Within harmonic transition-state theory on optB88-vdW//rev-vdW-DF2, the reaction Si2H6* → 2 SiH3* on Ru/Si-terminated CsCl-type RuSi(110) precovered with 3.1 PF3 per nm² (in-plane cell area 0.97 nm²) (remark: the same calculation in rev-vdW-DF2 missed its lab check on clean surfaces' barriers; an adsorbate has partly split; it may split as it lands; the barrier may be too low, as DFT didn't follow the whole path) is found to have a log10(k_1/s⁻¹), forward step, T = 200 °C of 2.6, a log10(k_1/s⁻¹), forward step, T = 300 °C of 4.4 and a log10(k_1/s⁻¹), forward step, T = 400 °C of 5.6.